Crystal	Space group	Case	Method	Remark	ΔEf [eV]
hexagonal Pb7F12Cl2	P-6, #174	neutral Pb vacancy (next to 7 F), 42-atom cell, μi = μi(pure element)	r2SCAN meta-GGA	doubtful: two programs disagree under PBEsol	5.85
orthorhombic HfGeO4	P21212, #18	neutral native O interstitial, 24-atom cell, μi = μi(pure element)	HSE06 hybrid DFT	doubtful: it includes the strain energy of another functional's geometry	2.40
tetragonal AgHg2InS4	I-42m, #121	neutral Kr interstitial, 32-atom cell, μi = μi(pure element)	HSE06 hybrid DFT	doubtful: it includes the strain energy of another functional's geometry	3.20
tetragonal K2Ca2PAs	P4mm, #99	neutral H interstitial, 24-atom cell, μi = μi(pure element)	r2SCAN meta-GGA	-	1.24
rhombohedral Sc2Ru3Co	R-3m, #166	neutral Co vacancy, 24-atom cell, μi = μi(pure element)	r2SCAN meta-GGA	-	1.71
trigonal Au3Ag5In4	P3m1, #156	neutral Ag vacancy (next to 12 Ag), 48-atom cell, μi = μi(pure element)	DFT (PBEsol)	-	1.11
Cu2ZnSiSSe3	P1	neutral Se vacancy (site 1 of 2), 40-atom cell, from the pure elements	HSE06 hybrid DFT	doubtful: it includes the strain energy of another functional's geometry	3.11
orthorhombic Ti5Ge2Si	Fmmm, #69	neutral Ti vacancy (14-fold site), 32-atom cell, μi = μi(pure element)	r2SCAN meta-GGA	-	2.36
hexagonal Ni6Zn2Ge	P-62m, #189	neutral antisite Ge on the Ni sublattice (12-fold site), 27-atom cell, μi = μi(pure element)	DFT (PBEsol)	-	0.22
triclinic Pb2Sn3HgS6	P1, #1	neutral antisite Hg on the Pb sublattice (site 2 of 2), 36-atom cell, μi = μi(pure element)	PET-OMAD-S (machine-learned potential)	-	0.79
tetragonal ordered CdS0.8Se0.2	I-4, #82	neutral S vacancy, 30-atom cell, μi = μi(pure element)	r2SCAN+D3(BJ)	-	3.15
tetragonal Nb4NiP	P4/mcc, #124	neutral antisite P on the Ni sublattice, 24-atom cell, μi = μi(pure element)	HSE06 hybrid DFT	doubtful: it includes the strain energy of another functional's geometry	-2.77
trigonal Sb3Te2S	P-3m1, #164	neutral Sb vacancy (site 2 of 3), 48-atom cell, μi = μi(pure element)	optB86b-vdW	doubtful: it includes the strain energy of another functional's geometry	1.40
monoclinic InGa4AlSb6	P2, #3	neutral native In interstitial, 24-atom cell, μi = μi(pure element)	HSE06 hybrid DFT	doubtful: it includes the strain energy of another functional's geometry	2.70
monoclinic Co3In2O8	C2/m, #12	neutral native In interstitial, 26-atom cell, μi = μi(pure element)	r2SCAN+rVV10	doubtful: it includes the strain energy of another functional's geometry	1.06
V5Co	Cmmm	neutral V vacancy (next to 4 Co and 4 V), 36-atom cell, Co-rich	DFT (PBEsol)	-	2.60